formula  symmetry  case  method  remark  result
the gas-phase dissociative electron attachment e⁻ + GeF2(OH) → GeF2⁻ + OH  -  -  ωB97M-V//ωB97X-D3(BJ)  not checked against measurements  thermochemical reaction threshold ΔE(0 K) 1.12 eV
aqueous cleavage of the Si-C bond of Si(OH)3-CH2NH2 (a cluster model of a low-k film, as made or after a plasma) by water  -  3 further explicit waters, in pure water, associative path  ωB97M-V/C-PCM//B3LYP-D4  this method missed its lab check  ΔG(separated reactants → reactant complex) at 25 °C 6.6 kJ/mol; relative Gibbs energy of TS1 (Si-O formation, 25 °C, separated reactants taken as zero) 53.3 kJ/mol; relative Gibbs energy of the intermediate adduct (25 °C, separated reactants taken as zero) 24.9 kJ/mol; Gibbs energy at 25 °C of the second transition state, where the Si–C bond is cleaved and hydrogen is transferred, referenced to infinitely separated reactants 98.0 kJ/mol; relative Gibbs energy of the post-reaction complex (25 °C, separated reactants as zero) -102.1 kJ/mol
the Σ21 (541)[-111] symmetric tilt grain boundary in fcc Al  -  -  LAK + Landauer transport  the same calculation in r2SCAN missed its lab check  Sharvin-corrected specific resistance 0.374 fΩ m²; mean probability of electron backscattering at the interface 33.5 %; Landauer conductance per unit area 0.8962 ×10¹⁵ S/m²
an adlayer of dmap on Si-terminated NiSi2(111)  -  1.54 nm² cell, dmap: 1-dimethylamino-2-propoxide  optB88-vdW//rev-vdW-DF2  not checked against measurements  mean formation energy per adsorbate at 4.6 per nm², referenced to CH₄(g), H₂O(g), NH₃(g) and H₂(g) 3.33 eV
reaction Ni(CH2CHCH2)(Cp)* → Ni(CH2CHCH)(Cp)* + H* on Ni/Si-terminated NiSi(111) precovered with 2.6 Si per nm²  -  1.16 nm² cell  harmonic transition-state theory on r2SCAN+rVV10//rev-vdW-DF2  the same calculation in rev-vdW-DF2 missed its lab check on clean surfaces' barriers; may be too fast, as any rise to the separated fragments isn't counted  log10 of the forward rate constant in s⁻¹ at 200 °C 3.3; log10 of the forward rate constant in s⁻¹ at 300 °C 5.1; log10 of the forward rate constant in s⁻¹ at 400 °C 6.3; log10 of the reactive sticking coefficient at 300 °C 0.0
zinc–oxygen bond breaking in Zn(OH)(H₂O)₂–OZn(OH)(H₂O)₂ on reaction with HCl in water (cluster model of an oxide of indium, gallium, zinc or tin, for example IGZO or ITO)  -  3 further explicit waters, etchant at 1 mol/L, its parts already together, a path on which the metal first binds the new group  ωB97M-V/SMD//B3LYP-D4  this method missed its lab check; the metal has fewer neighbors than in many solids, so may react far more easily than its film; the metal may hold too few waters; ωB97M-V's barriers on metals are below measured ones; forms with a further bridge, which can be much lower, were left out  Gibbs free energy barrier at 25 °C (largest rise from the reactants or any preceding minimum) 44.5 kJ/mol; base-10 logarithm of the per-bond Eyring rate in s⁻¹ at 25 °C and a pre-associated etchant concentration of 1 mol L⁻¹ 5.0
Si(100) (2×1) reconstructed surface with every dimer atom capped by one H  -  bis(cyclopentadienyl)ruthenium adsorbed, 1.18 nm² cell, gas at 10 Pa  transition-state theory on HSE06-D3(BJ)//r2SCAN+rVV10  not checked against measurements  log10(equilibrium coverage) of the molecularly adsorbed species at 250 °C, as a fraction of sites and with reactions neglected -6.6
ZrCp(NMe2)3 adsorbed on bare cubic TaN(100), distorted  -  coverage 0.65 per nm², intact  r2SCAN+rVV10  this method missed its lab check; the thin slab distorts; the surface is metastable, as it has a lower form  E_ad (negative values indicate attraction to the surface) -3.92 eV
gas-phase reaction Pt(acac)2 → Pt(CH3C(O)CHCO)(acac) + CH3  -  acac: acetylacetonate  ωB97M(2)//PBE0-D3(BJ)  not checked against measurements  molar reaction enthalpy at 298 K 338.6 kJ/mol
In₂O₃ (Ia-3) at a substitutional Sn doping level of 1.9×10²¹/cm³ (6.25% of In positions)  -  periodic array of neutral dopants, site beside 6 O, at the undoped r2SCAN lattice, site symmetry -3, no spin-orbit coupling  TASK on r2SCAN geometries  not checked against measurements; another form is close in energy, and other methods may prefer it  E_v(doped) − E_v(undoped) for the lowest sublevel of the split edge -0.126 eV; spectral weight carried by the lowest component of the split valence band maximum 16 %; doping-induced shift of the second-lowest sublevel of the split valence band edge -0.075 eV; second-lowest-sublevel spectral weight of the split valence band edge E_v 79 %
adsorbate-free Co(0001) surface  -  ordered monolayer of the sulfonic acid C4H10O3S (R-SO3H → RSO3* + ½ H2, R = butyl), 3.81 molecules per nm², 1 per cell  rev-vdW-DF2  this kind of calculation missed its lab check; such changes were mostly too negative  ΔΦ -0.54 eV
amorphous Ga₂O₃ (a-Ga₂O₃)  -  O atom (bonded to 3 Ga; 2.61 Å from the defect) at an O vacancy holding two H (charge +2; as one H on metal and a hydroxyl; the missing O was bonded to 3 Ga; nearest metals Ga at 1.8 Å, Ga at 1.8 Å, Ga at 2.6 Å, Ga at 3.1 Å and Ga at 3.5 Å)  HSE06 on r2SCAN geometries  such values missed their lab check; a learned potential made the glass  ¹⁷O NMR quadrupolar coupling parameter C_Q 6.83 MHz
ZnMe2 adsorbed on Ru(0001), with a quarter layer of O in hcp hollows (2×2)  -  coverage 0.99 per nm², intact  r2SCAN+rVV10  at best metastable, as a reacted form is lower in r2SCAN+rVV10  surface deformation energy 0.05 eV; energy cost of distorting the adsorbate from its free geometry to its adsorbed geometry 0.10 eV; interaction energy of the deformed adsorbate and surface -1.15 eV; non-local dispersion part of the adsorption energy -0.47 eV
Si₀.₅Ge₀.₅(100) 2×1 with a single Cl bonded to each dimer atom  -  etch step (*Si)GeCl3 + HCl(g) → *SiH + GeCl4(g) (HCl breaking the last Ge-Si back bond; once the site has reacted with 2 Cl2), at a site where one Ge atom starts bonded to Cl at 2.17, Cl at 2.17, Cl at 2.17, Si at 2.52 Å, 1.22 nm² cell  r2SCAN+rVV10  includes the strain of a crowded layer; one random arrangement of the alloy  change in zero-point energy on adsorption, before reaction 0.03 eV; ZPVE correction to ΔE_rxn (separated products relative to separated reactants) 0.05 eV
a shorted capacitor of tetragonal (P4mm) BaTiO3 (001) between Pt(001) electrodes  -  25 cation planes thick, ending in TiO2, fcc Pt strained to fit the film, abrupt single-domain model  LDA on r2SCAN+rVV10 geometries  the same calculation in HSE06 missed its lab check; carriers spilled into the film in r2SCAN+rVV10, so barriers and fields reflect a pinned band edge, not the interface  electron barrier height for polarization directed away from the interface 0.24 eV; φ_Bn at the interface where P points from the film into the electrode -0.24 eV; Schottky barrier for holes Φ_Bp (P away from the contact) 1.53 eV; hole Schottky barrier height with polarization pointing toward the interface 2.01 eV
beta-Si3N4  P63/m  Zr on Si's site, net spin 1 μB at charge -1 and 0 μB at charge -2  DD-r2SCAN  -  charge-state transition level (−/2−) referenced to the VBM 5.81 eV; charge-state transition level (−/2−) under the CBM 1.14 eV
YCoGe2  Cmcm  r2SCAN structure, axes c < a < b  r2SCAN + SOC  -  ballistic-limit conductance per cross-sectional area, current crossing the (001) plane 0.694 ×10¹⁵ S/m²; ballistic-limit conductance per cross-sectional area, current crossing the (100) plane 0.596 ×10¹⁵ S/m²; ballistic-limit conductance per cross-sectional area, current crossing the (010) plane 0.300 ×10¹⁵ S/m²; ballistic-limit conductance per cross-sectional area, current crossing the (110) plane 0.585 ×10¹⁵ S/m²; ballistic-limit conductance per cross-sectional area, current crossing the (101) plane 0.653 ×10¹⁵ S/m²; ballistic-limit conductance per cross-sectional area, current crossing the (011) plane 0.679 ×10¹⁵ S/m²
amorphous InGaZnO₄ (a-InGaZnO₄)  -  O atom (neighbours Ga at 1.93 Å (which has 5 O), Zn at 2.15 Å (4 O), In at 2.23 Å (6 O), In at 2.23 Å (4 O); 2.47 Å from the defect) at an O vacancy (charge +2; the missing O was bonded to 1 In, 1 Ga and 1 Zn; nearest metals Ga at 2.1 Å, Zn at 2.1 Å, In at 2.5 Å, Ga at 3.0 Å and Zn at 3.4 Å)  LAK on r2SCAN geometries  such values missed their lab check; a learned potential made the glass  ¹⁷O NMR quadrupolar coupling parameter C_Q 2.91 MHz; quadrupolar asymmetry parameter η_Q 0.44
cubic Y2O3  Ia-3  Hf on Y's site, in its lowest form at each charge  HSE06 hybrid DFT  its two charges lie on unlike sites or axes; not checked against measurements  charge-state transition level (+/0) referenced to the VBM 5.20 eV; pressure derivative of the (+1/0) level position above the valence-band maximum 19 meV/GPa; pressure dependence of the (+1/0) level depth below E_C, d(E_C − E_T)/dP 10 meV/GPa
the gas-phase dissociative electron attachment e⁻ + B(NHMe)3 → B(NHMe)2⁻ + NHMe  -  -  CCSD(T)//ωB97X-D3(BJ)  not checked against measurements  thermochemical reaction threshold ΔE(0 K) 4.85 eV
Zn-Zr co-doped wurtzite AlN with 16.7% Zn and 16.7% Zr on the cation sites  -  (0001) film at +2% biaxial strain, one quasi-random Al32Zn8Zr8N48 cell, single domain  DFT (PBEsol)  the same calculation in r2SCAN+rVV10 missed its lab check  piezoelectric strain coefficient d33,f of a clamped thin film, normal to the film plane 14.16 pm/V
Mg + Ca system (two neutral atoms in free space)  -  lowest electronic state found  scalar-relativistic r2SCAN  -  energy of the second-lowest electron configuration found relative to the lowest at r = 0.125 Å 0.05 eV; energy of the second-lowest electron configuration found relative to the lowest at r = 0.15 Å 0.18 eV; energy of the second-lowest electron configuration found relative to the lowest at r = 0.2 Å 0.60 eV; energy of the second-lowest electron configuration found relative to the lowest at r = 0.5 Å 0.20 eV; energy of the second-lowest electron configuration found relative to the lowest at r = 0.6 Å 0.84 eV; energy of the second-lowest electron configuration found relative to the lowest at r = 0.7 Å 0.73 eV
amorphous Al2O3 with 7.2 OH per nm²  -  reaction AsH3 → AsH2* + H*, 1.11 nm² cell  ωB97M-V//r2SCAN+rVV10  not checked against measurements; one patch of a glass that a learned potential made; the slab has a lower form  reaction energy from the separated reactants to the adsorbed products 1.34 eV
titanium monosilicide (TiSi)  #62  O in an interstitial position (Oᵢ), most stable site, O next to 1 Si and 3 Ti  r2SCAN meta-GGA  rough, from a coarse k-mesh  defect relaxation volume 10.1 Å^3
GaN (space group P63mc) with 2.08% O occupancy of the N sites (9.2×10²⁰ O atoms per cm³)  -  periodic array of neutral dopants, at the undoped r2SCAN lattice, no spin-orbit coupling  LAK on r2SCAN geometries  the same calculation in HSE06 missed its lab check  computed doping-induced band gap change between the host-like band edges -0.100 eV
Cu  Fm-3m  Al on Cu's site at the top of the slip by 1/2[1-10] on (110)  r2SCAN meta-GGA  -  Q_Bader(Al), site nearest the fault plane 1.71 e; d_NN(Al), site closest to fault plane 2.349 angstrom; Bader charge on Al in the bulk-like region far from the fault 1.76 e; nearest-neighbor distance of Al far from the fault 2.544 angstrom; V_rel (far from the fault) 2.5 Å^3
non-crystalline In–Ga–Zn oxide with [In]:[Ga]:[Zn] = 1:2:1  -  O atom (bonded to 2 In and 1 Ga; 2.49 Å from the defect) at an O vacancy holding one H (charge -1; as H on metal; the missing O was bonded to 1 In and 2 Ga; nearest metals Ga at 1.9 Å, In at 2.5 Å, Ga at 2.7 Å, In at 3.0 Å and In at 3.6 Å)  HSE06 on r2SCAN geometries  such values missed their lab check; a learned potential made the glass; metals trap two of the electrons, and in HSE06 such forms are almost never as stable as charge +1; includes a lasting rearrangement of the glass  ¹⁷O NMR quadrupolar coupling parameter C_Q 6.82 MHz
non-crystalline In–Ga–Zn oxide with [In]:[Ga]:[Zn] = 5:1:6  -  In atom (bonded to 5 O; 3.94 Å from the defect) at interstitial H (charge -1; as H on metal; nearest metals Zn at 1.7 Å, In at 2.0 Å, In at 2.8 Å, In at 3.0 Å and Zn at 3.1 Å)  LAK on r2SCAN geometries  such values missed their lab check, which had only other elements; a learned potential made the glass; usually not the lowest form at this charge  C_Q (e²qQ/h) of ¹¹⁵In -149 MHz
NaCl-type Zn₀.₆₇Mg₀.₃₃O with Y on 4.17% of cation sites, compensated by 2.08% cation-site vacancies  -  stress-free, one quasi-random Zn29Mg16Y2O48 cell  r2SCAN+rVV10  -  effective coordination number of O 5.8; average bond distance of O to its bonded neighbors 2.124 angstrom
non-crystalline In–Ga–Zn oxide with [In]:[Ga]:[Zn] = 3:1:1  -  O atom (bonded to 2 In, 1 Ga and 1 Zn at 1.88 to 2.37 Å), defect-free, quenched sample 3  HSE06 on r2SCAN geometries  such values missed their lab check; a learned potential made the glass  ¹⁷O NMR quadrupolar coupling parameter C_Q -2.14 MHz
*AlFI₂ → *AlI₂ + *F on Al₃Ta(110) (Al-terminated)  -  -  harmonic transition-state theory on optB88-vdW//rev-vdW-DF2  the same calculation in rev-vdW-DF2 missed its lab check on barriers  log10 of the forward rate constant in s⁻¹ at 200 °C 6.1; log10 of the forward rate constant in s⁻¹ at 300 °C 7.3; log10 of the forward rate constant in s⁻¹ at 400 °C 8.2; log₁₀(k_−1/s⁻¹), reverse step, per site with θ = 1 for each reacting adsorbate, T = 300 °C 12.7; log10 of the reactive sticking coefficient at 300 °C 0.0
reaction H₂O + [Ga(OH)₃(NH₂)]⁻ → NH₃ + [Ga(OH)₄]⁻ in aqueous solution  -  undissociated molecules at 1 mol/L in pure water, no explicit solvent  ωB97M-V/C-PCM//B3LYP-D4  checked against only a few measurements  ΔG_rxn at 25 °C -51.3 kJ/mol